Simulation summary

Crystal	Space group	Theory	Intraband plasma frequency [eV]	Root mean square (RMS) electron velocity on the Fermi surface [×10⁵ m/s]	Bulk resistivity × electron mean free path [×10⁻¹⁶ Ω m²]	Lowest plasma frequency ωp [eV]	Maximum Drude plasma frequency [eV]	Electrical resistivity times electron mean free path (ρ·λ) for transport along the best axis [×10⁻¹⁶ Ω m²]
Ni2RhZn3	Cmmm	DFT-r2SCAN	5.00	6.75	14.4	4.57	5.22	12.2
Zn2TcZr3	P4/mmm	DFT-r2SCAN	3.38	3.79	17.5	2.19	3.83	13.9
AlFe2La2	P4/mbm	DFT-r2SCAN	3.52	3.82	15.9	3.21	4.06	11.8
ErV6Sn6	P6/mmm	DFT-r2SCAN	1.92	3.10	44.6	1.70	2.02	41.4